MoCl6 in P-31m, trigonal, pressure: 0.5 GPa by r2SCAN+D3(BJ) (remark: without LO-TO splitting) -> maximum zone-center phonon frequency (no LO-TO splitting) 392 cm^-1